Simulation summary

* (100)-oriented Ga2InAs2Sb surface [I-4m2], film thickness 8.4 Å: DFT (LDA) ionization energy 4.75 eV
* Rh3IrY2Ge4 [P-4m2]: DFT-HSE06 density of states within about 0.4 eV of the Fermi level 0.312 states/eV per atom